{"compound": "Hf3ZnO", "space_group": "Cmcm, No. 63", "method": "r2SCAN+rVV10", "density [g cm⁻³]": 12.79, "energy above the convex hull of competing phases [meV/atom]": 32, "atomization energy per atom [eV per atom]": 6.18, "density of states at the Fermi level [per eV per atom]": 0.51}
{"compound": "Bi3TeS2", "space_group": "P-3m1", "method": "r2SCAN+D4", "density [g cm⁻³]": 7.52, "energy above the convex hull of competing phases [meV/atom]": 25, "density of states at the Fermi level [per eV per atom]": 0.07}
{"compound": "Sn4SbSe7", "space_group": "Cm, No. 8", "method": "r2SCAN+rVV10", "density [g cm⁻³]": 5.90, "energy above the convex hull of competing phases [meV/atom]": 39, "atomization energy per atom [eV per atom]": 3.35, "density of states at the Fermi level [per eV per atom]": 0.29}
{"compound": "LiNdCl4", "space_group": "I41/a", "method": "r2SCAN+rVV10", "density [g cm⁻³]": 3.44, "energy above the convex hull of competing phases [meV/atom]": 19}
{"compound": "KIO3 (potassium iodate)", "space_group": "R3c, No. 161", "method": "DFT (r2SCAN)", "density [g cm⁻³]": 4.02, "energy above the convex hull of competing phases [meV/atom]": -91, "atomization energy per atom [eV per atom]": 3.13, "observed": "KIO3 (monoclinic): density = 3.89 g/cm³ (298 K)"}
{"compound": "B1 scandium arsenide", "method": "DFT (r2SCAN)", "density [g cm⁻³]": 4.84, "energy above the convex hull of competing phases [meV/atom]": -409, "density of states at the Fermi level [per eV per atom]": 0.11}
{"compound": "TiMoC2", "space_group": "R-3m, No. 166", "method": "DFT (r2SCAN)", "density [g cm⁻³]": 6.85, "energy above the convex hull of competing phases [meV/atom]": 109, "atomization energy per atom [eV per atom]": 6.91, "density of states at the Fermi level [per eV per atom]": 0.31}
{"compound": "MgV2O6 (magnesium metavanadate)", "space_group": "C2/c, No. 15", "method": "r2SCAN+U", "density [g cm⁻³]": 3.04, "energy above the convex hull of competing phases [meV/atom]": -11}
{"compound": "MgGeTeO6", "space_group": "P-31c", "method": "DFT (r2SCAN)", "density [g cm⁻³]": 5.49, "energy above the convex hull of competing phases [meV/atom]": -5, "atomization energy per atom [eV per atom]": 4.55}
{"compound": "Hf3InC2", "space_group": "P63/mmc", "method": "DFT (r2SCAN)", "density [g cm⁻³]": 11.74, "energy above the convex hull of competing phases [meV/atom]": -9, "atomization energy per atom [eV per atom]": 7.05, "density of states at the Fermi level [per eV per atom]": 0.23}
{"compound": "Cu2ZrTe3", "space_group": "C2/m, No. 12", "method": "r2SCAN+rVV10", "density [g cm⁻³]": 6.70, "energy above the convex hull of competing phases [meV/atom]": -35, "atomization energy per atom [eV per atom]": 4.22, "density of states at the Fermi level [per eV per atom]": 0.02}
{"compound": "Zr2TiN2", "space_group": "Immm, No. 71", "method": "DFT (r2SCAN)", "density [g cm⁻³]": 6.41, "energy above the convex hull of competing phases [meV/atom]": 102, "atomization energy per atom [eV per atom]": 6.67, "density of states at the Fermi level [per eV per atom]": 0.50}
{"compound": "Gd3CuO6", "space_group": "P-1, No. 2", "method": "DFT (PBEsol)", "density [g cm⁻³]": 8.01, "energy above the convex hull of competing phases [meV/atom]": 9}
{"compound": "tetragonal zircon bismuth vanadate", "method": "r2SCAN+rVV10", "density [g cm⁻³]": 6.33, "energy above the convex hull of competing phases [meV/atom]": 18, "atomization energy per atom [eV per atom]": 5.30, "observed": "density = 6.25 g/cm³ (dreyerite, X-ray)"}
{"compound": "LaZrO2N", "space_group": "Pnma, No. 62", "method": "DFT (r2SCAN)", "density [g cm⁻³]": 6.51, "energy above the convex hull of competing phases [meV/atom]": 19, "atomization energy per atom [eV per atom]": 7.06}
{"compound": "NiAs-type nickel bismuthide", "space_group": "P63/mmc, No. 194", "method": "DFT (r2SCAN)", "density [g cm⁻³]": 11.56, "atomization energy per atom [eV per atom]": 3.44, "density of states at the Fermi level [per eV per atom]": 0.63}
{"compound": "XA-type Fe2NiAl", "method": "DFT (r2SCAN)", "density [g cm⁻³]": 7.06, "energy above the convex hull of competing phases [meV/atom]": 50, "atomization energy per atom [eV per atom]": 4.68, "density of states at the Fermi level [per eV per atom]": 0.31}
{"compound": "Y5Ni2Al3", "space_group": "Cmcm", "method": "DFT (r2SCAN)", "density [g cm⁻³]": 4.65, "energy above the convex hull of competing phases [meV/atom]": 18, "atomization energy per atom [eV per atom]": 4.52, "density of states at the Fermi level [per eV per atom]": 0.74}
{"compound": "Sr2YTaO6 (strontium yttrium tantalate)", "space_group": "P21/c, No. 14", "method": "DFT (r2SCAN)", "density [g cm⁻³]": 6.38, "energy above the convex hull of competing phases [meV/atom]": -45, "atomization energy per atom [eV per atom]": 6.72}
{"compound": "Rb3O", "space_group": "P63/mcm, No. 193", "method": "DFT (r2SCAN)", "density [g cm⁻³]": 2.03, "energy above the convex hull of competing phases [meV/atom]": -3, "atomization energy per atom [eV per atom]": 2.08, "density of states at the Fermi level [per eV per atom]": 0.42}
{"compound": "Hf3ZrN2", "space_group": "C2/m, No. 12", "method": "DFT (r2SCAN)", "density [g cm⁻³]": 11.54, "energy above the convex hull of competing phases [meV/atom]": 10, "atomization energy per atom [eV per atom]": 7.13, "density of states at the Fermi level [per eV per atom]": 0.74}
{"compound": "Ca(N3)2 (calcium azide)", "space_group": "Fddd, No. 70", "method": "DFT (r2SCAN)", "density [g cm⁻³]": 2.24, "energy above the convex hull of competing phases [meV/atom]": 86, "atomization energy per atom [eV per atom]": 4.60, "observed": "density = 2.2 g/cm³"}
{"compound": "Nb3N2", "space_group": "R-3c", "method": "rev-vdW-DF2", "density [g cm⁻³]": 8.22, "energy above the convex hull of competing phases [meV/atom]": 21, "density of states at the Fermi level [per eV per atom]": 0.54}
{"compound": "Ca3RhC4", "space_group": "C2/m, No. 12", "method": "DFT (r2SCAN)", "density [g cm⁻³]": 3.51, "energy above the convex hull of competing phases [meV/atom]": 24, "atomization energy per atom [eV per atom]": 5.56, "density of states at the Fermi level [per eV per atom]": 0.20}